Simulation summary

Pt$_{8}$Sb [No. 12] was studied in HSE06, where its average DOS within approximately ±0.4 eV of the Fermi level equals 0.727 states/eV per atom.